Calculated properties

| crystal | symmetry | case | method | remark | result |
|---|---|---|---|---|---|
| Al(CH3CH(CH2)CH3)Cl* → Al(CH3CH(CH2)CH3)* + Cl* on the Al/Sc-terminated Al3Sc(111) surface | - | - | harmonic transition-state theory on optB88-vdW//rev-vdW-DF2 | the same calculation in rev-vdW-DF2 missed its lab check on barriers | base-10 logarithm of the forward reaction rate constant in s⁻¹ at 200 °C 11.0; base-10 logarithm of the forward reaction rate constant in s⁻¹ at 300 °C 11.3; base-10 logarithm of the forward reaction rate constant in s⁻¹ at 400 °C 11.6; log₁₀(k_−1/s⁻¹), reverse step, per site with θ = 1 for each reacting adsorbate, T = 300 °C 11.5 |
| (111)-oriented Si slab terminated with one H per top atom and then given 7.8 Cl-for-H substitutions per nm² | - | recoil ejection of Cl from the surface, primary knock-on atom Cl in the topmost position, 1 Cl–Si bond to the slab, directed along the normal toward vacuum, 1.15 nm² cell, 0 K | r2SCAN molecular dynamics | this method missed its lab check on differences between elements' cohesive energies; from the kinematics of one elastic head-on hit from behind, so not a sputtering threshold | min. He ion impact energy for threshold recoil 13.3 eV; min. Ne ion impact energy for threshold recoil 5.25 eV; min. Ar ion impact energy for threshold recoil 4.87 eV; min. Kr ion impact energy for threshold recoil 5.81 eV; min. Xe ion impact energy for threshold recoil 7.25 eV; min. e-beam energy for threshold recoil 73.2 keV |
| OH⁺ formation from gas-phase HOCl (e⁻ + HOCl → OH⁺ + Cl + 2e⁻) | - | - | ωB97M-V//ωB97X-D3(BJ) | not checked against measurements | reaction threshold energy from thermochemistry at 0 K 15.35 eV |
| gas-phase reaction Ge(OiPr)4 + H2S → Ge(OiPr)3(SH) + iPrOH | - | - | PBE0-D3(BJ) | not checked against measurements | enthalpy change of the reaction at 298 K -8.4 kJ/mol; reaction entropy at 298 K and 1 bar 46 J/(mol K) |
| titanium-doped Hf0.5Zr0.5O2, monoclinic P21/c polymorph, 12.5% cation-site doping | - | epitaxially strained to the (111) plane of the polar phase at 0% biaxial strain, in its own lowest-energy orientation, single Hf14Zr14Ti4O64 SQS | DFT-r2SCAN | not checked against measurements; the monoclinic phase is strongly distorted | tr(ε^S)/3 (static, relative) 29.8; static permittivity normal to the film at fixed strain, with its long axis at about 55° to the film's normal, its twofold axis at about 55° to the film's normal and the normal within its acute angle 26.0; ε∞ (mean) 4.89; ε_min^S (static, smallest principal value) 18.0; intermediate principal clamped static permittivity ε^S 30.2; largest principal static dielectric constant at fixed strain 41.1 |
| gas-phase dissociative electron attachment e⁻ + AgMe → Ag⁻ + CH3 | - | - | ωB97M-V//ωB97X-D3(BJ) | not checked against measurements | reaction threshold energy from thermochemistry at 0 K 0.78 eV |
| fluorinated alpha-Al2O3(0001), 10.2 F/nm² | - | reaction Al* + 3 F* + 3 Si(CH3)3(OCH3)(g) → Al vacancy + Al(OCH3)3(g) + 3 SiF(CH3)3(g) at a top Al atom (originally bonded to 3 F and 3 O), rebuilt surface structure, A_cell = 1.37 nm² | RPBE//r2SCAN+rVV10 | r2SCAN+rVV10 missed its lab check on which materials etch; the starting site has a lower form; the surface has many rebuilt forms, and lower ones may exist | ΔE_overall per atom removed 2.66 eV |
| the gas-phase dissociation ZrPhCl3⁺ → ZrPhCl2⁺ (rearranged) + Cl | - | - | ωB97M-V//ωB97X-D3(BJ) | not checked against measurements | reaction energy for dissociation at 0 K 2.85 eV |
| Mo5Si3 | I4/mcm | randomly placed Si vacancies, 6.2 per 100 lattice sites, or 17% of the Si sites, atoms at rest, averaged over directions | LDA + Kubo-Greenwood on PBEsol geometries | not checked against measurements; may be somewhat high, as the method gives the perfect crystal a resistivity too | electrical resistivity in the T → 0 limit 91.0 μΩ·cm; residual resistivity per unit defect concentration 15 μΩ cm per % of sites |
| surface step N2H4* + F* → NH2NH* + HF* on an Mo(110) slab carrying 7.1 preadsorbed F atoms per nm² | - | A = 1.12 nm² | optB88-vdW//rev-vdW-DF2 | the same calculation in rev-vdW-DF2 missed its lab check on clean surfaces' barriers; the layer rearranges into a higher form than its reference, and a lower one may exist | energy barrier measured from the isolated adsorbed reactants 0.81 eV; coverage-induced shift of the transition-state energy from its clean-surface value, both relative to the gas phase 0.21 eV |
| a single Mo adatom on Ir(111) under 1.5% of biaxial tension | - | - | DFT-PBEsol | not checked against measurements | ΔE_hop, easy direction 0.620 eV |
| amorphous Si3N4 with 4.3 NH2 and 4.3 NH per nm² | - | etch step (*N)3Si(NH2) + H2O(g) → (*N)3Si(OH) + NH3(g) (H2O replacing NH2), at the Si that starts bonded to N at 1.73, N at 1.73, N at 1.79 and N at 1.79 Å, whose 1.73 Å bond breaks, 1.16 nm² cell | r2SCAN+rVV10 | its edge-sharing tetrahedra may be unusually reactive; one patch of a glass that a learned potential made; one site of one small amorphous model; the surface is metastable, as it has a lower form | ZPE(separated products) − ZPE(separated reactants) 0.01 eV |
| gas-phase dissociative ionization e⁻ + W(CO)5(NCMe) → W(CO)5⁺ + MeCN + 2 e⁻ | - | NCMe: acetonitrile | PBE0-D3(BJ)//ωB97X-D3(BJ) | not checked against measurements | reaction threshold energy from thermochemistry at 0 K 9.90 eV |
| Cu(111) (clean surface) | - | tricarbonyl(2,3-dimethylbutadiene)ruthenium adsorbed on a full inhibitor layer of acetic acid (bound by AcOH → C2H3O2* + ½ H2; 6.7 per nm²), less one molecule per cell,, supercell area of 1.48 nm² | optB88-vdW//r2SCAN+rVV10 | not checked against measurements; the inhibitors move aside, over an unknown barrier | molecular ΔE_ads (negative for binding) -0.79 eV |
| an isolated pair of neutral Ti and V atoms | - | lowest electronic state found, relative to the separate atoms | scalar-relativistic CCSD(T) | not checked against measurements | pair potential V(r) at r = 0.25 Å 5981.0 eV; pair potential V(r) at r = 0.3 Å 3876.4 eV; pair potential V(r) at r = 0.35 Å 2594.6 eV; pair potential V(r) at r = 0.4 Å 1804.0 eV; pair potential V(r) at r = 0.45 Å 1302.8 eV; pair potential V(r) at r = 0.5 Å 970.7 eV |
| the gas-phase dissociative electron attachment e⁻ + NH2F → NHF⁻ (as loosely held pieces) + H | - | - | B2GP-PLYP-D3(BJ)//ωB97X-D3(BJ) | not checked against measurements | reaction threshold energy from thermochemistry at 0 K 2.39 eV |